Relaxed structures from a DFT study of an adatom of Ti on free-standing monolayer MoS2 (2H) under 2% biaxial tension

They can include metastable forms and reference structures, such as a clean host or a free molecule. Learned potentials proposed many of the starting structures, and made any amorphous part.

A slab (Mo36S72Ti, charge -2), relaxed in r2SCAN+rVV10:
109
Lattice="19.4144 0 0 -9.7072 16.8134 0 0 0 19" pbc="T T F"
S 0.004 2.103 7.646
S 3.277 1.83 7.843
S 16.138 1.83 7.842
S 6.485 1.888 7.808
S 9.706 1.892 7.798
S 12.928 1.888 7.806
S -1.644 4.702 7.814
S 1.644 4.7 7.818
S 4.869 4.683 7.839
S 8.097 4.709 7.835
S 11.315 4.709 7.834
S 14.544 4.684 7.837
S -3.25 7.474 7.838
S -0.001 7.463 7.825
S 3.248 7.474 7.839
S -1.618 10.246 7.82
S 1.616 10.246 7.82
S -3.217 13.041 7.814
S -0.002 13.04 7.79
S 3.213 13.04 7.813
S -4.805 15.852 7.849
S -1.598 15.863 7.777
S 1.593 15.862 7.776
S 4.799 15.851 7.846
S 6.493 7.506 7.87
S 9.706 7.519 7.886
S 12.919 7.506 7.869
S -4.861 10.261 7.859
S 4.858 10.261 7.86
S 8.128 10.333 7.938
S 11.285 10.334 7.939
S -6.444 13.053 7.902
S 6.442 13.053 7.902
S -7.929 15.778 7.87
S 7.916 15.776 7.862
S 9.705 13.18 8.075
Mo -0.012 0.078 8.857
Mo 6.535 -0.001 9.328
Mo 9.705 -0.001 9.312
Mo 12.876 -0.001 9.326
Mo 1.644 2.814 9.314
Mo 8.097 2.82 9.343
Mo 11.316 2.82 9.342
Mo 17.772 2.816 9.311
Mo -0.002 11.187 9.345
Mo -1.594 13.99 9.327
Mo 1.591 13.99 9.327
Mo 4.876 2.806 9.36
Mo 14.538 2.805 9.358
Mo -0.001 5.6 9.352
Mo 3.243 5.613 9.368
Mo 6.482 5.618 9.38
Mo 9.706 5.626 9.386
Mo 12.931 5.618 9.378
Mo 16.171 5.613 9.366
Mo -4.847 8.4 9.391
Mo -1.618 8.39 9.364
Mo 1.616 8.39 9.365
Mo 4.844 8.399 9.392
Mo 8.095 8.43 9.432
Mo 11.318 8.431 9.432
Mo -6.436 11.195 9.431
Mo -3.212 11.187 9.367
Mo 3.209 11.187 9.366
Mo 6.435 11.194 9.43
Mo -4.777 13.969 9.388
Mo 4.773 13.969 9.386
Mo -6.365 16.786 9.432
Mo 6.36 16.782 9.43
Mo 9.706 11.269 9.516
Mo -7.91 14.014 9.554
Mo 7.908 14.018 9.555
S -0.002 1.667 10.675
S 3.254 1.886 10.889
S 6.5 1.868 10.875
S 9.707 1.864 10.862
S 12.914 1.868 10.873
S 16.16 1.885 10.885
S -1.617 4.647 10.875
S 1.615 4.647 10.876
S 4.861 4.668 10.9
S 8.094 4.669 10.903
S 11.319 4.668 10.902
S 14.553 4.668 10.898
S -3.225 7.46 10.912
S -0.001 7.452 10.896
S 3.223 7.461 10.913
S 6.461 7.471 10.933
S 12.952 7.47 10.932
S -4.803 10.247 10.932
S 4.801 10.248 10.932
S -1.598 10.255 10.895
S 1.595 10.255 10.895
S -3.16 13.051 10.901
S -0.001 13.059 10.869
S 3.157 13.051 10.9
S -4.685 15.868 10.893
S -1.576 15.869 10.857
S 1.573 15.869 10.856
S 4.679 15.867 10.891
S 9.706 7.472 10.952
S 8.067 10.288 10.992
S 11.345 10.289 10.992
S -6.312 12.998 10.991
S 6.309 12.998 10.989
Ti 9.702 16.026 11.033
S 9.706 13.226 11.058
S -7.49 15.684 11.35
S 7.479 15.684 11.354

A slab (Mo36S72Ti, charge -2), relaxed in r2SCAN+rVV10:
109
Lattice="19.4144 0 0 -9.7072 16.8134 0 0 0 19" pbc="T T F"
S 3.194 1.843 7.632
S 6.459 1.857 7.597
S 9.711 1.868 7.61
S -0.085 2.051 7.636
S 4.838 4.664 7.598
S 8.083 4.667 7.607
S 11.323 4.671 7.631
S 1.603 4.764 7.586
S -3.247 7.486 7.636
S -0.012 7.507 7.613
S 3.237 7.51 7.594
S 6.473 7.475 7.611
S 9.707 7.47 7.631
S 12.935 7.468 7.642
S -4.847 10.257 7.636
S -1.612 10.277 7.613
S 1.626 10.294 7.605
S 4.861 10.294 7.617
S -3.21 13.047 7.611
S 0.022 13.073 7.604
S 3.263 13.092 7.64
S -7.972 15.713 7.634
S -4.779 15.818 7.584
S -1.583 15.86 7.593
S 1.639 15.875 7.616
S 16.163 1.846 7.741
S 12.946 1.87 7.657
S -1.663 4.725 7.653
S 14.552 4.668 7.667
S 8.093 10.275 7.658
S 11.318 10.267 7.667
S -6.446 13.009 7.652
S 6.516 13.11 7.722
S 9.681 13.074 7.741
S 4.905 15.9 7.722
S 8.259 15.977 8.019
Mo 0.49 0.28 9.107
Mo 4.836 2.791 9.133
Mo 8.077 2.791 9.132
Mo 1.587 2.939 9.131
Mo 6.457 5.598 9.133
Mo 3.233 5.652 9.125
Mo 1.62 8.434 9.139
Mo 4.851 8.418 9.14
Mo 0.01 11.213 9.144
Mo -1.592 13.998 9.138
Mo -6.366 16.717 9.13
Mo -3.195 16.786 9.124
Mo 0.009 16.804 9.139
Mo 11.308 2.805 9.164
Mo 14.529 2.815 9.223
Mo 17.7 2.929 9.236
Mo -3.253 5.649 9.194
Mo 9.695 5.597 9.154
Mo 12.927 5.609 9.18
Mo -0.013 5.665 9.161
Mo -1.617 8.43 9.159
Mo 8.084 8.39 9.165
Mo 11.321 8.39 9.18
Mo 14.559 8.405 9.175
Mo -6.441 11.17 9.193
Mo -3.214 11.197 9.159
Mo 3.234 11.21 9.154
Mo 6.454 11.185 9.188
Mo 9.703 11.174 9.223
Mo 11.388 13.864 9.235
Mo -4.807 13.968 9.159
Mo 1.619 14.008 9.154
Mo 4.841 14.003 9.223
Mo 3.206 16.809 9.188
Mo 16.122 0.024 9.336
Mo 8.083 13.95 9.336
S 3.219 1.857 10.64
S 6.46 1.853 10.655
S 9.682 1.86 10.676
S 12.891 1.87 10.723
S 4.835 4.666 10.655
S 8.064 4.655 10.67
S 11.298 4.668 10.699
S 14.533 4.704 10.73
S -1.639 4.79 10.746
S 1.636 4.761 10.681
S 9.693 7.45 10.7
S -3.234 7.511 10.715
S 0.008 7.52 10.69
S 3.238 7.498 10.671
S 6.453 7.454 10.677
S 12.937 7.468 10.713
S 8.066 10.228 10.723
S 11.341 10.233 10.73
S -4.818 10.256 10.714
S -1.598 10.286 10.694
S 1.618 10.282 10.683
S 4.829 10.254 10.697
S -6.377 12.999 10.745
S -3.19 13.059 10.689
S 0.007 13.073 10.682
S 3.204 13.058 10.711
S -4.764 15.848 10.679
S -1.594 15.867 10.669
S 1.588 15.868 10.696
S 16.123 1.927 10.795
S -0.014 2.119 10.792
S 6.406 12.981 10.77
S 9.732 12.999 10.795
S -7.874 15.74 10.791
S 4.737 15.87 10.769
S 7.652 15.627 11.157
Ti 9.569 16.731 11.416

A slab (Mo36S72Ti, charge -2, net moment 2 μB), relaxed in r2SCAN+rVV10:
109
Lattice="19.4144 0 0 -9.7072 16.8134 0 0 0 19" pbc="T T F"
S 0.001 2.088 7.645
S 3.274 1.831 7.836
S 16.142 1.831 7.836
S 6.486 1.893 7.798
S 9.708 1.896 7.788
S 12.93 1.893 7.798
S -1.642 4.694 7.811
S 1.643 4.694 7.811
S 4.867 4.687 7.829
S 8.097 4.711 7.827
S 11.319 4.711 7.827
S 14.548 4.687 7.829
S -3.246 7.472 7.833
S 0.001 7.461 7.819
S 3.247 7.472 7.833
S -1.618 10.246 7.814
S 1.619 10.246 7.814
S -3.217 13.044 7.808
S 0.001 13.045 7.785
S 3.218 13.044 7.808
S -4.803 15.86 7.837
S -1.597 15.865 7.769
S 1.598 15.865 7.769
S 4.805 15.86 7.837
S 6.495 7.506 7.862
S 9.708 7.524 7.878
S 12.921 7.506 7.862
S -4.859 10.265 7.854
S 4.86 10.265 7.854
S 8.128 10.334 7.931
S 11.288 10.334 7.931
S -6.45 13.061 7.9
S 6.451 13.061 7.9
S -7.926 15.785 7.859
S 7.927 15.785 7.859
S 9.708 13.181 8.063
Mo 0.001 0.063 8.88
Mo 6.537 0.006 9.318
Mo 9.708 0.003 9.303
Mo 12.879 0.006 9.318
Mo 1.642 2.808 9.31
Mo 8.099 2.821 9.334
Mo 11.316 2.821 9.334
Mo 17.774 2.808 9.31
Mo 0.001 5.595 9.347
Mo 0.001 11.187 9.338
Mo -1.595 13.995 9.32
Mo 1.596 13.995 9.32
Mo 4.876 2.81 9.352
Mo 14.54 2.81 9.351
Mo 3.243 5.609 9.361
Mo 6.479 5.619 9.371
Mo 9.708 5.628 9.377
Mo 12.936 5.619 9.371
Mo 16.172 5.609 9.361
Mo -4.845 8.401 9.384
Mo -1.614 8.39 9.358
Mo 1.615 8.39 9.358
Mo 4.846 8.401 9.384
Mo 8.094 8.433 9.425
Mo 11.322 8.433 9.425
Mo -6.437 11.196 9.423
Mo -3.211 11.189 9.36
Mo 3.212 11.189 9.36
Mo 6.439 11.196 9.423
Mo -4.777 13.983 9.381
Mo 4.778 13.983 9.381
Mo -6.364 16.785 9.425
Mo 6.365 16.785 9.425
Mo 9.708 11.265 9.509
Mo -7.926 14.034 9.545
Mo 7.928 14.034 9.545
S 0.001 1.673 10.691
S -1.576 15.873 10.847
S 1.577 15.873 10.847
S 3.256 1.885 10.882
S 6.502 1.872 10.866
S 9.708 1.867 10.853
S 12.913 1.872 10.866
S 16.16 1.885 10.882
S -1.616 4.643 10.871
S 1.618 4.643 10.871
S 4.862 4.671 10.893
S 8.093 4.67 10.893
S 11.322 4.67 10.893
S 14.554 4.671 10.893
S -3.221 7.46 10.905
S 0.001 7.451 10.89
S 3.222 7.46 10.905
S 6.463 7.471 10.925
S 9.708 7.475 10.942
S 12.953 7.471 10.925
S -4.803 10.252 10.923
S -1.598 10.256 10.887
S 1.599 10.256 10.887
S 4.804 10.252 10.923
S -3.16 13.056 10.892
S 0.001 13.064 10.86
S 3.162 13.056 10.892
S -4.681 15.878 10.888
S 4.682 15.878 10.888
S 8.067 10.289 10.983
S 11.349 10.289 10.983
S -6.319 13.006 10.976
S 6.32 13.006 10.976
S 9.708 13.226 11.057
Ti 9.708 16.042 11.073
S -7.475 15.684 11.355
S 7.476 15.684 11.355

A slab (Mo36S72Ti, charge -2, net moment 4 μB), relaxed in r2SCAN+rVV10:
109
Lattice="19.4144 0 0 -9.7072 16.8134 0 0 0 19" pbc="T T F"
S 3.235 1.879 7.441
S 6.472 1.868 7.413
S 9.71 1.865 7.406
S 12.949 1.865 7.42
S -1.614 4.661 7.441
S 1.614 4.665 7.437
S 4.851 4.676 7.415
S 8.09 4.67 7.404
S 11.329 4.669 7.407
S 14.568 4.672 7.421
S -3.234 7.475 7.425
S -0.002 7.472 7.428
S 3.232 7.475 7.422
S 6.466 7.474 7.416
S 9.708 7.472 7.415
S 12.949 7.473 7.419
S -4.863 10.283 7.438
S -1.623 10.277 7.428
S 1.618 10.277 7.428
S 4.859 10.282 7.439
S 8.083 10.273 7.445
S 11.329 10.273 7.447
S -3.25 13.079 7.436
S -0.002 13.074 7.424
S 3.245 13.078 7.441
S -4.852 15.877 7.444
S -1.616 15.873 7.417
S 1.62 15.872 7.42
S 0.003 1.837 7.498
S 16.187 1.865 7.454
S -6.514 13.095 7.5
S 6.5 13.09 7.502
S 9.706 13.075 7.543
S -8.082 15.891 7.527
S 4.86 15.873 7.454
S 8.104 15.868 7.558
Mo 9.708 0 8.944
Mo 8.095 2.804 8.937
Mo 11.324 2.803 8.94
Mo 6.474 5.603 8.941
Mo 9.708 5.598 8.938
Mo 12.943 5.603 8.945
Mo 3.287 0.042 8.99
Mo 6.487 0.005 8.954
Mo 12.93 0.001 8.961
Mo 16.134 0.026 9.008
Mo -1.624 2.814 8.994
Mo 1.633 2.818 8.989
Mo 4.866 2.816 8.954
Mo 14.554 2.812 8.961
Mo -3.235 5.61 8.96
Mo 0.001 5.61 8.966
Mo 3.237 5.61 8.955
Mo -4.85 8.406 8.959
Mo -1.618 8.409 8.958
Mo 1.616 8.408 8.957
Mo 4.849 8.404 8.956
Mo 8.084 8.39 8.955
Mo 11.329 8.389 8.957
Mo 9.704 11.142 8.994
Mo -3.236 11.208 8.966
Mo -0.002 11.208 8.958
Mo 3.231 11.205 8.967
Mo 6.466 11.189 8.993
Mo 12.944 11.188 8.99
Mo -4.842 14.017 8.986
Mo -1.617 14.009 8.956
Mo 1.613 14.008 8.959
Mo 4.839 14.01 8.996
Mo 11.294 14.047 9.039
Mo 8.101 13.997 9.073
Mo -9.682 16.806 9.065
S 0.006 1.909 10.535
S 3.275 1.915 10.513
S 6.49 1.879 10.479
S 9.708 1.871 10.471
S 12.927 1.877 10.484
S 16.148 1.911 10.519
S -1.621 4.694 10.505
S 1.625 4.693 10.502
S 4.865 4.683 10.481
S 8.093 4.667 10.47
S 11.323 4.667 10.471
S 14.553 4.682 10.486
S 9.707 7.449 10.481
S -3.235 7.475 10.491
S 0 7.48 10.492
S 3.234 7.473 10.488
S 6.467 7.457 10.482
S 12.948 7.458 10.484
S 8.071 10.216 10.515
S 11.341 10.219 10.513
S -4.84 10.263 10.505
S -1.616 10.274 10.492
S 1.611 10.271 10.492
S 4.837 10.256 10.504
S -6.463 13.073 10.519
S -3.223 13.073 10.502
S -0.004 13.075 10.49
S 3.212 13.068 10.506
S 6.434 13.051 10.54
S -4.802 15.893 10.507
S -1.605 15.882 10.482
S 1.603 15.88 10.485
S 4.801 15.886 10.519
S 9.676 12.878 10.713
S -7.939 15.988 10.689
S 7.954 15.959 10.687
Ti 9.729 14.923 11.596

A slab (Mo36S72Ti, charge -2, net moment 6 μB), relaxed in r2SCAN+rVV10:
109
Lattice="19.4144 0 0 -9.7072 16.8134 0 0 0 19" pbc="T T F"
S 3.238 1.863 7.432
S 6.475 1.863 7.404
S 9.712 1.861 7.404
S 12.956 1.856 7.436
S 1.613 4.683 7.433
S 4.853 4.67 7.401
S 8.095 4.666 7.391
S 11.337 4.664 7.405
S 14.578 4.667 7.438
S -3.233 7.476 7.427
S -0.004 7.482 7.424
S 3.231 7.479 7.398
S 6.472 7.471 7.388
S 9.713 7.468 7.391
S 12.952 7.472 7.404
S -4.853 10.281 7.411
S -1.623 10.282 7.412
S 1.61 10.281 7.406
S 4.845 10.274 7.399
S 8.09 10.272 7.401
S 11.332 10.273 7.404
S -6.48 13.086 7.428
S -3.244 13.083 7.415
S -0.006 13.081 7.412
S 3.229 13.078 7.423
S 6.459 13.069 7.432
S 9.714 13.071 7.432
S -4.866 15.883 7.429
S -1.621 15.878 7.411
S 1.621 15.879 7.427
S -0.008 1.863 7.546
S -1.613 4.694 7.456
S -8.113 15.891 7.489
S 4.848 15.867 7.462
S 8.092 15.873 7.541
S 16.229 1.841 7.564
Mo 6.473 0 8.945
Mo 9.701 -0.001 8.944
Mo 4.87 2.806 8.942
Mo 8.094 2.802 8.929
Mo 11.319 2.797 8.944
Mo 3.247 5.623 8.94
Mo 6.479 5.606 8.922
Mo 9.71 5.602 8.924
Mo 12.944 5.614 8.944
Mo -4.856 8.416 8.945
Mo 1.62 8.419 8.941
Mo 4.854 8.405 8.925
Mo 8.091 8.397 8.922
Mo 11.328 8.401 8.929
Mo -6.47 11.207 8.945
Mo -3.238 11.216 8.945
Mo -0.006 11.215 8.942
Mo 3.228 11.203 8.94
Mo 6.461 11.186 8.94
Mo 9.714 11.188 8.942
Mo -1.623 14.012 8.944
Mo 3.249 0.004 8.983
Mo 1.677 2.841 8.982
Mo 14.524 2.823 8.984
Mo -3.233 5.63 8.983
Mo 0.004 5.64 8.98
Mo -1.619 8.426 8.953
Mo 8.086 13.931 8.982
Mo -4.854 14.012 8.956
Mo 1.605 14.005 8.953
Mo 4.83 13.989 8.979
Mo 11.33 13.994 8.983
Mo 3.22 16.803 8.982
Mo -1.586 2.922 9.053
Mo 6.41 16.728 9.055
Mo -9.697 16.795 9.064
S 3.292 1.884 10.501
S 6.488 1.874 10.469
S 9.698 1.871 10.47
S 12.903 1.873 10.5
S 1.657 4.724 10.497
S 4.873 4.683 10.463
S 8.093 4.673 10.455
S 11.316 4.676 10.465
S 14.537 4.705 10.499
S -3.243 7.509 10.491
S 0.009 7.515 10.49
S 3.247 7.487 10.467
S 6.475 7.469 10.453
S 9.707 7.466 10.455
S 12.936 7.48 10.471
S 8.088 10.248 10.464
S -4.854 10.279 10.477
S -1.621 10.291 10.48
S 1.613 10.279 10.474
S 4.846 10.256 10.467
S 11.33 10.255 10.469
S 6.444 13.011 10.498
S 9.724 13.014 10.502
S -6.457 13.059 10.493
S -3.235 13.078 10.481
S -0.012 13.075 10.48
S 3.207 13.05 10.49
S -8.046 15.852 10.537
S -4.832 15.877 10.493
S -1.621 15.88 10.477
S 1.588 15.871 10.49
S 16.084 1.93 10.604
S 0.138 1.977 10.618
S -1.611 4.779 10.569
S 8.07 15.694 10.619
S 4.776 15.824 10.561
Ti 17.83 0.911 11.612

A slab (Mo36S72Ti, charge +1, net moment 1 μB), relaxed in HSE06:
109
Lattice="19.28 0 0 -9.64 16.697 0 0 0 19" pbc="T T F"
S 6.412 1.859 7.319
S 9.636 1.858 7.295
S 12.853 1.869 7.303
S 16.042 1.863 7.302
S -1.581 4.647 7.317
S 4.811 4.632 7.329
S 8.029 4.639 7.299
S 11.244 4.64 7.294
S 14.457 4.633 7.308
S -3.209 7.42 7.302
S 0.007 7.401 7.325
S 3.21 7.407 7.316
S 6.426 7.415 7.298
S 9.64 7.42 7.29
S 12.855 7.421 7.293
S -4.819 10.204 7.295
S -1.605 10.199 7.297
S 1.607 10.196 7.298
S 4.82 10.198 7.292
S 8.035 10.199 7.292
S 11.249 10.204 7.293
S -6.425 12.991 7.302
S -3.216 12.991 7.298
S 0 12.987 7.292
S 3.217 12.985 7.291
S 6.437 12.977 7.3
S 9.636 12.985 7.306
S 8.024 15.742 7.299
S -8.012 15.788 7.318
S -4.833 15.786 7.327
S -1.613 15.774 7.3
S 1.607 15.774 7.292
S 4.822 15.771 7.299
S 3.139 1.894 7.443
S 1.604 4.554 7.442
S 0.045 1.882 7.455
Mo 6.431 -0.001 8.843
Mo 9.641 0.002 8.823
Mo 12.851 0.004 8.825
Mo 8.038 2.785 8.831
Mo 11.24 2.787 8.826
Mo 17.618 2.763 8.821
Mo -3.216 5.567 8.833
Mo 6.433 5.569 8.837
Mo 9.64 5.568 8.823
Mo 12.848 5.57 8.827
Mo -4.82 8.349 8.825
Mo 8.036 8.347 8.822
Mo 11.247 8.348 8.819
Mo -1.607 8.351 8.835
Mo 1.609 8.353 8.841
Mo 4.825 8.351 8.829
Mo -6.426 11.131 8.825
Mo -3.212 11.132 8.823
Mo 0.002 11.133 8.823
Mo 3.216 11.131 8.821
Mo 6.426 11.122 8.824
Mo 9.641 11.123 8.825
Mo -4.818 13.913 8.836
Mo -1.604 13.915 8.824
Mo 1.609 13.915 8.818
Mo 4.822 13.909 8.823
Mo 8.033 13.891 8.848
Mo 11.246 13.911 8.832
Mo 6.421 16.692 8.834
Mo 9.591 16.657 8.819
Mo 4.841 2.792 8.877
Mo 14.442 2.793 8.852
Mo 0.003 5.575 8.89
Mo 3.232 5.58 8.875
Mo -6.417 16.695 8.892
Mo 1.591 2.775 9.097
S 9.642 7.422 10.35
S 0.004 12.989 10.349
S 3.212 12.985 10.348
S 1.605 15.768 10.349
S 3.334 1.819 10.444
S 16.036 1.837 10.413
S 6.461 1.851 10.378
S 9.64 1.855 10.355
S 12.827 1.855 10.36
S -1.621 4.624 10.367
S 8.044 4.642 10.358
S 11.24 4.643 10.355
S 4.851 4.657 10.396
S 14.445 4.661 10.362
S 1.637 4.763 10.442
S -3.218 7.425 10.36
S 6.436 7.428 10.357
S 12.849 7.427 10.351
S -0.005 7.454 10.385
S 3.228 7.453 10.376
S -4.819 10.204 10.352
S -1.607 10.212 10.354
S 1.608 10.216 10.357
S 4.82 10.203 10.353
S 8.034 10.195 10.353
S 11.249 10.197 10.351
S -6.427 12.98 10.36
S -3.206 12.982 10.355
S 6.413 12.961 10.357
S 9.652 12.961 10.36
S -4.794 15.748 10.387
S 8 15.744 10.409
S -8.056 15.765 10.368
S -1.595 15.764 10.358
S 4.808 15.761 10.353
Ti 18.356 1.311 11.011
S 0.795 2.324 11.71

A slab (Mo36S72Ti, net moment 4 μB), relaxed in HSE06:
109
Lattice="19.28 0 0 -9.64 16.697 0 0 0 19" pbc="T T F"
S 3.229 1.865 7.245
S 6.431 1.86 7.228
S 9.64 1.856 7.219
S 12.849 1.86 7.228
S 16.052 1.864 7.245
S -1.612 4.64 7.239
S 1.612 4.641 7.239
S 4.826 4.641 7.228
S 8.036 4.64 7.219
S 11.244 4.64 7.219
S 14.454 4.64 7.228
S -3.216 7.423 7.22
S 0 7.419 7.223
S 3.215 7.423 7.22
S 6.427 7.42 7.219
S 9.64 7.418 7.219
S 12.852 7.42 7.219
S -4.82 10.201 7.22
S -1.606 10.204 7.216
S 1.605 10.204 7.216
S 4.819 10.201 7.22
S 8.034 10.197 7.228
S 11.245 10.198 7.228
S -6.429 12.982 7.239
S -3.216 12.988 7.223
S -0.001 12.986 7.216
S 3.214 12.988 7.223
S 6.427 12.98 7.238
S 9.639 12.968 7.244
S -4.817 15.774 7.239
S -1.604 15.771 7.22
S 1.603 15.77 7.22
S 4.816 15.773 7.239
S 0.001 1.849 7.293
S -8.042 15.775 7.294
S 8.039 15.772 7.292
Mo 9.64 0.001 8.745
Mo 8.04 2.786 8.748
Mo 11.24 2.786 8.748
Mo 6.433 5.57 8.748
Mo 9.64 5.566 8.746
Mo 12.847 5.57 8.748
Mo -4.821 8.348 8.745
Mo 4.82 8.348 8.745
Mo 8.032 8.341 8.748
Mo 11.247 8.341 8.748
Mo -1.607 8.353 8.745
Mo 1.606 8.353 8.745
Mo -3.211 11.13 8.745
Mo -0.001 11.132 8.742
Mo 3.21 11.13 8.745
Mo -1.604 13.913 8.745
Mo 1.603 13.912 8.745
Mo 3.251 0.029 8.779
Mo 6.44 0.002 8.754
Mo 12.839 0.002 8.754
Mo 16.029 0.026 8.78
Mo 19.277 0.001 8.833
Mo 1.65 2.803 8.779
Mo 4.837 2.793 8.764
Mo 14.444 2.792 8.764
Mo 17.632 2.803 8.781
Mo 0 5.576 8.76
Mo 3.222 5.578 8.754
Mo 16.058 5.577 8.754
Mo 6.42 11.118 8.754
Mo 9.639 11.112 8.763
Mo 12.858 11.119 8.754
Mo -4.812 13.91 8.759
Mo 4.811 13.909 8.759
Mo 8.037 13.866 8.778
Mo 11.241 13.867 8.779
S 0 1.925 10.31
S 3.253 1.879 10.304
S 6.447 1.86 10.28
S 9.64 1.855 10.273
S 12.833 1.86 10.28
S 16.028 1.877 10.304
S 8.039 4.641 10.273
S 11.241 4.641 10.273
S -1.62 4.672 10.286
S 1.62 4.672 10.287
S 4.834 4.654 10.28
S 14.446 4.654 10.28
S -3.217 7.433 10.274
S 0 7.434 10.275
S 3.216 7.433 10.274
S 6.426 7.421 10.273
S 9.64 7.415 10.273
S 12.854 7.422 10.273
S -4.812 10.196 10.274
S -1.604 10.206 10.27
S 1.603 10.206 10.27
S 4.811 10.195 10.274
S 8.026 10.184 10.28
S 11.253 10.184 10.28
S 9.639 12.941 10.303
S -6.405 12.959 10.286
S -3.203 12.981 10.275
S -0.001 12.983 10.27
S 3.201 12.98 10.275
S 6.404 12.958 10.286
S -7.973 15.735 10.315
S 7.973 15.734 10.308
S -4.786 15.765 10.286
S -1.596 15.767 10.274
S 1.595 15.767 10.274
S 4.784 15.764 10.286
Ti 19.275 0.001 11.784

A slab (Mo36S72Ti, charge +2, net moment 2 μB), relaxed in rev-vdW-DF2:
109
Lattice="19.4005 0 0 -9.7003 16.8013 0 0 0 19" pbc="T T F"
S 0 1.88 7.243
S 3.242 1.871 7.225
S 6.469 1.872 7.209
S 9.701 1.871 7.2
S 12.932 1.873 7.209
S 16.16 1.872 7.225
S -1.625 4.662 7.22
S 1.623 4.662 7.219
S 4.855 4.666 7.209
S 8.085 4.667 7.199
S 11.315 4.668 7.199
S 14.544 4.667 7.209
S -3.238 7.465 7.201
S -0.001 7.46 7.204
S 3.237 7.465 7.201
S 6.47 7.464 7.199
S 9.699 7.464 7.199
S 12.929 7.465 7.199
S -4.855 10.265 7.202
S -1.62 10.267 7.198
S 1.618 10.267 7.198
S 4.853 10.265 7.201
S 8.086 10.262 7.209
S 11.312 10.262 7.209
S -6.475 13.064 7.22
S -3.24 13.072 7.205
S 0 13.071 7.199
S 3.24 13.073 7.205
S 6.474 13.064 7.219
S 9.7 13.057 7.225
S -8.073 15.861 7.243
S -4.851 15.876 7.22
S -1.616 15.873 7.202
S 1.618 15.873 7.202
S 4.852 15.877 7.221
S 8.073 15.862 7.243
Mo 9.701 0.005 8.75
Mo 9.7 5.6 8.749
Mo -1.62 8.4 8.749
Mo 1.618 8.399 8.749
Mo 4.853 8.398 8.749
Mo 14.545 8.399 8.75
Mo -3.236 11.2 8.749
Mo -0.001 11.201 8.745
Mo 3.235 11.2 8.749
Mo -1.617 14.004 8.749
Mo 1.617 14.004 8.749
Mo 0 0 8.767
Mo 3.253 0.016 8.787
Mo 6.476 0.006 8.759
Mo 12.926 0.006 8.759
Mo 16.148 0.017 8.786
Mo 1.641 2.809 8.786
Mo 4.862 2.807 8.769
Mo 8.088 2.805 8.752
Mo 11.313 2.805 8.752
Mo 14.539 2.808 8.769
Mo 17.76 2.809 8.787
Mo 0 5.599 8.762
Mo 3.242 5.605 8.759
Mo 6.473 5.601 8.752
Mo 12.927 5.602 8.752
Mo 16.157 5.606 8.759
Mo 8.084 8.393 8.752
Mo 11.314 8.394 8.752
Mo 6.466 11.19 8.759
Mo 9.699 11.186 8.769
Mo 12.932 11.19 8.759
Mo -4.852 14.002 8.763
Mo 4.852 14.002 8.763
Mo 8.088 13.975 8.786
Mo 11.312 13.975 8.786
S 0.001 1.89 10.318
S 3.264 1.884 10.329
S 6.486 1.872 10.309
S 9.701 1.87 10.301
S 12.915 1.873 10.309
S 16.137 1.885 10.33
S -1.631 4.693 10.314
S 1.63 4.692 10.314
S 4.864 4.681 10.308
S 8.089 4.67 10.301
S 11.311 4.67 10.301
S 14.535 4.682 10.309
S -3.239 7.476 10.301
S -0.001 7.474 10.3
S 3.237 7.476 10.301
S 6.468 7.465 10.3
S 9.699 7.46 10.301
S 12.93 7.466 10.301
S 8.078 10.247 10.308
S 11.32 10.247 10.308
S -4.846 10.26 10.301
S -1.616 10.268 10.295
S 1.615 10.268 10.295
S 4.844 10.259 10.301
S -6.452 13.043 10.314
S 6.451 13.042 10.314
S 9.7 13.032 10.329
S -3.228 13.065 10.301
S 0 13.067 10.295
S 3.228 13.065 10.301
S -8.064 15.855 10.317
S -4.821 15.867 10.315
S -1.607 15.868 10.301
S 1.608 15.868 10.302
S 4.822 15.868 10.314
S 8.064 15.855 10.317
Ti 0 0 11.802
